Calculated properties

Q: What does DFT (r2SCAN) give for TiV$_{3}$(001) [Cmcm] (6.3-Å-thick slab)?
A: The density of states within about 0.2 eV of the Fermi level is 1.340 states/eV per atom.

Q: What does DFT (r2SCAN) give for Hf$_{2}$MoRu(110) [P4/mmm] (11.4-Å-thick slab)?
A: The density of states within about 0.2 eV of the Fermi level is 1.078 states/eV per atom.

Task: estimate the DFT (PBEsol) result for CMoTi [R3m].
Answer: density of states within about 0.2 eV of the Fermi level 0.744 states/eV per atom and mean Fermi velocity 2.606 10⁵ m/s

Task: estimate the r2SCAN+SOC result for Ag$_{3}$Pt$_{2}$(10$\bar{1}$1) [R$\bar{3}$m] (7.2-Å-thick slab).
Answer: density of states within about 0.2 eV of the Fermi level 0.515 states/eV per atom

Q: What does mBEEF give for Hf$_{2}$Sn(001) [I4/mmm] (14.4-Å-thick slab)?
A: The density of states within about 0.2 eV of the Fermi level is 1.147 states/eV per atom.

Q: What does DFT (r2SCAN) give for the (110) surface of Pd3CuIn2 [P4/mmm] (9.2 Å film)?
A: The density of states within about 0.2 eV of the Fermi level is 0.423 states/eV per atom.

Q: What does DFT (r2SCAN) give for GaNZr$_{3}$(110) [Cmcm] (12.9-Å-thick slab)?
A: The density of states within about 0.2 eV of the Fermi level is 0.737 states/eV per atom.

Task: estimate the DFT (r2SCAN) result for AuCuNi$_{3}$Sn$_{2}$(010) [Cm] (3.9-Å-thick slab).
Answer: density of states within about 0.2 eV of the Fermi level 0.904 states/eV per atom

Task: estimate the MVS result for La$_{2}$RuSi(11$\bar{2}$0) [R3m] (10.4-Å-thick slab).
Answer: density of states within about 0.2 eV of the Fermi level 0.825 states/eV per atom

Q: What does DFT (PBEsol) give for CaMg$_{3}$Zn(010) [P2$_{1}$/m] (8.5-Å-thick slab) (remark: doubtful)?
A: The density of states within about 0.2 eV of the Fermi level is 0.497 states/eV per atom.

Task: estimate the DFT (PBEsol) result for AlTaTiW(110) [P4mm] (4.6-Å-thick slab).
Answer: density of states within about 0.2 eV of the Fermi level 1.213 states/eV per atom

Task: estimate the DFT (PBEsol) result for Ag$_{2}$CuSe$_{4}$Sn(100) [I$\bar{4}$] (5.9-Å-thick slab).
Answer: density of states within about 0.2 eV of the Fermi level 0.531 states/eV per atom

Task: estimate the DFT (r2SCAN) result for Ga$_{2}$GeRh$_{2}$(10$\bar{1}$0) [P$\bar{3}$m1] (3.6-Å-thick slab).
Answer: density of states within about 0.2 eV of the Fermi level 0.647 states/eV per atom

Q: What does DFT (r2SCAN) give for InMg$_{3}$Pd [C2/m]?
A: The density of states within about 0.2 eV of the Fermi level is 0.267 states/eV per atom.

Q: What does hybrid DFT (HSE06) give for CGa$_{2}$Mn$_{2}$Sc$_{2}$(010) [C2/m] (6.6-Å-thick slab)?
A: The density of states within about 0.2 eV of the Fermi level is 0.346 states/eV per atom, the spin polarisation near the Fermi level is 33.46 % and the largest spin moment on one atom is 3.533 μB.

Task: estimate the DFT (r2SCAN) result for Al$_{3}$CuSi$_{2}$Y$_{3}$ [P$\bar{6}$2m].
Answer: density of states within about 0.2 eV of the Fermi level 0.413 states/eV per atom